Computed values

tetragonal dimanganese antimonide (Mn2Sb) (P4/nmm) (AFM stacking of FM (110) layers) was studied in PBEsol, where its electronic DOS in a window of about ±0.2 eV centered on the Fermi energy equals 0.833 states/eV per atom, its spin polarization near the Fermi level equals 18.74 %, its highest spin moment of any atom equals 3.055 μB and its ΔE vs. FM start equals -127.4 meV per Mn atom. When Mn2Sb (Cu2Sb type, P4/nmm) is measured, the ordered moment is 2.13 μB (for Mn, M(I) site).
Within GFN1-xTB (tight binding), monoclinic ordered Ge0.125Si0.875 (Pm) (-2.4% [001] uniaxial strain) (remark: without LO-TO splitting) is found to have a highest Γ-point phonon frequency of 456 cm-1.
Within r²SCAN, monoclinic Ti5NbC3N3 (Cm) (ε = -2.4% along [100], all other strain components zero) is found to have a theoretical band gap of 0.00 eV.
trigonal HfWN (hafnium tungsten nitride) (P31m) ((11-20) plane strained biaxially by +2.4%) was studied in LDA, where its average volume per atom equals 13.4 A^3/atom.
Within PBE0@PBE, a sheet of Bi2Te3 is found to have an ionization potential (IP) of 5.95 eV.
hexagonal ordered Ge1.5Si1.5N4 (P-6) was studied in PBEsol, where its average volume per atom equals 11.5 A^3/atom.
monoclinic IrPd2NiSi4 (iridium palladium nickel silicide) (Pm) was studied in PBEsol, where its Ir-site bond length averaged over the 10 nearest neighbours equals 2.607 Å.
rhombohedral ordered Mg0.5Cd0.5Se (R3m) ((10-10) plane strained biaxially by +1%) was studied in PBE (remark: doubtful), where its static dielectric constant ε0 equals 9.2.
TlTaS3 (Pnma) was studied in r²SCAN, where its first-shell S bond distance (max.) equals 2.762 Å.
orthorhombic ReCo2Si7 (rhenium cobalt silicide) (Cmcm) was studied in PBE, where its magnetic moment per atom equals 0.00 μB/atom.
Within PBEsol, orthorhombic YSc2In2N5 (yttrium scandium indium nitride) (Imm2) (remark: doubtful) is found to have a hole conductivity effective mass (directional harmonic mean) of 0.382 m₀.
tetragonal Ca3Cu2O4Cl2 (I4/mmm) ((001) plane strained biaxially by +0.5%) was studied in MACE-MPA-0 (machine-learned potential), where its strain energy equals 0.552 meV/atom and its mean biaxial stress (tension positive) equals 1.175 GPa.